zero-bias MIM junction of FE HfO<sub>2</sub>(111) (Pca2_1) with Ru(0001) on both sides, 6 cation planes thick, hcp Ru strained to fit the film, abrupt single-domain model, polarization counted from cubic fluorite, with 1 O removed for each outermost cation at its top interface, polarized away from the top interface
functional: PBEsol with a finer k-mesh on r2SCAN+rVV10 geometries
remark: not checked against measurements; includes any change in the interface's reconstruction
energy change from the stoichiometric interface (relative to O2 at 0 K, uncorrected): 3.88 eV per O removed